Calculations on WO3 (space group P4/nmm) (-0.75% biaxial strain in the (001) plane) with PBEsol (remark: doubtful) yield an electron effective mass of 0.24 m_e. When unstrained WO3 (P21/c) is measured, the electron mass is 0.9 m_e (298 K, approximate value). With r2SCAN+rVV10, we obtain for MgS<sub>3</sub>Ti (space group Cm, monoclinic) (remark: doubtful: the gap is so narrow that the bands may be inverted) an electron effective mass of 0.59 m_e. Calculations on Ga<sub>5</sub>InN<sub>6</sub> (space group Cm, monoclinic) ((001) biaxial strain, ε = -1%) with PBEsol yield an electron effective mass of 0.14 m_e. With WC, we obtain for rhombohedral KNbO3 (space group R3m) (+1.6% biaxial strain in the (0001) plane, other dimensions held) an electron effective mass of 1.34 m_e. Calculations on AsGa<sub>3</sub>P<sub>2</sub> (space group P3m1, trigonal) (+5.4% [1-100]/[0001] shear strain) with PBEsol yield an electron effective mass of 0.17 m_e. With WC, we obtain for a two-dimensional structure of S<sub>4</sub>SnZr (remark: doubtful: the gap is so narrow that the bands may be inverted) an electron effective mass of 0.37 m_e. With AM05, we obtain for AlB<sub>2</sub>N<sub>3</sub> (space group Cmc2<sub>1</sub>, orthorhombic) an electron effective mass of 0.88 m_e. Calculations on AlLu<sub>2</sub>N<sub>4</sub>Y (space group R3m, rhombohedral) with r2SCAN+SOC yield an electron effective mass of 0.24 m_e. Calculations on a two-dimensional structure of ordered Cd<sub>0.5</sub>Zn<sub>0.5</sub>Br<sub>2</sub> with PBE yield an electron effective mass of 0.35 m_e. With LDA, we obtain for GeHfO<sub>4</sub> (space group Pmmn, orthorhombic) an electron effective mass of 0.35 m_e. With GFN1-xTB (tight binding), we obtain for ordered MoS<sub>0.25</sub>Se<sub>1.75</sub> (space group Pm, monoclinic) (uniaxially strained by +2% along [100], zero transverse strain) (remark: doubtful: it relaxed to a cell whose proportions differ from the given one's by over 8%) an electron effective mass of 0.96 m_e. With rev-vdW-DF2, we obtain for ordered GeS<sub>0.125</sub>Se<sub>0.875</sub> (space group Pm, monoclinic) (under biaxial strain of +3% in the (001) plane, other dimensions fixed) an electron effective mass of 0.26 m_e. With PBEsol, we obtain for O<sub>6</sub>Pb<sub>2</sub>ScV (space group Amm2, orthorhombic) (fixed Pb<sub>2</sub>ScNbO<sub>6</sub> cell) an electron effective mass of 1.61 m_e. With rSCAN, we obtain for BaO<sub>6</sub>SrTi<sub>2</sub> (space group P4mm, tetragonal) ((001) biaxial strain, ε = +1.5%) an electron effective mass of 0.65 m_e. Calculations on PbFCl-type BaFI (uniaxial strain ∥ [100]: +0.8%) with PBEsol yield an electron effective mass of 0.46 m_e. Calculations on AlCoO<sub>6</sub>Sb<sub>2</sub> (space group Pmm2, orthorhombic) with rev-vdW-DF2 (remark: doubtful: the gap is so narrow that the bands may be inverted) yield an electron effective mass of 3.86 m_e.